First-principles data

| formula | space group | case | method | plasma energy of the free electrons [eV] |
|---|---|---|---|---|
| TiMoRe | P-3m1 | wavelength: 633, thickness: 10 | PBEsol, from the optical spectrum | 6.56 |
| Mg2Pt3ZnSn3 intermetallic | I-4m2 | - | r2SCAN+rVV10, from the optical spectrum | 7.01 |
| calcium nickel arsenide (CaNiAs) | P-6m2 | - | r2SCAN, from the optical spectrum | 4.68 |
| radium cadmium arsenide (Ra2Cd6As5) | R-3m | - | r2SCAN+rVV10, from the optical spectrum | 2.79 |
| In2SeS | R-3m | - | r2SCAN, from the optical spectrum | 6.25 |
| Y4PtTe3 | Pm-3m | - | r2SCAN+rVV10, from the optical spectrum | 3.42 |
| NaPdAg6 | Fm-3m | wavelength: 633, thickness: 10 | r2SCAN, from the optical spectrum | 6.08 |
| YAl2 | P63/mmc | wavelength: 633, thickness: 10 | PBEsol, from the optical spectrum | 3.75 |
| BaPd2Al2 | I4/mmm | - | r2SCAN, from the optical spectrum | 5.28 |
| lead scandium zirconium oxide (PbSc2Zr2O6) | I4/mmm | - | r2SCAN, from the optical spectrum | 4.01 |
| magnesium platinum phosphide (MgPtP) | F-43m | - | r2SCAN, from the optical spectrum | 5.89 |
| Au2Cd | Immm | wavelength: 633, thickness: 10 | PBEsol, from the optical spectrum | 8.83 |